Simulation summary

amorphous SiO2 with a surface OH density of 4.1 nm⁻², O atom (in C3H9O3Si; bonded to C and Si; one of 2 alike) of the adsorbed product of the step O-H* + SiPh(OMe)3 → O-Si(OMe)3* + C6H6, coverage 0.69 per nm²; HSE06 ΔSCF on r²SCAN+rVV10 geometries (remark: its lab check passed, but had no case like this; one small patch, and a learned potential made the glass; the surface is metastable, as it has a lower form; the product may have lower forms); O 1s core-electron binding energy (CEBE) from the adsorbate-free substrate's vacuum level on a scale anchored to one measured line 538.17 eV; O 1s binding energy shift relative to the substrate peak 0.00 eV